First-principles data

1. diamond cubic Si [Fd-3m], interstitial F next to interstitial O, charge 0, spin 1/2, about Cs symmetry, nucleus: Si with 4 Si at 2.31 to 2.36 Å, 2.31 Å from the atom with the most spin, mean of 2 alike: HSE06 (remark: this charge is never the stable one; the isotropic part lacks core polarization) ²⁹Si A-tensor principal component of least magnitude -37.8 MHz, ²⁹Si A-tensor principal component of second-largest magnitude -38.4 MHz, largest-magnitude principal value of the ²⁹Si hyperfine tensor -39.2 MHz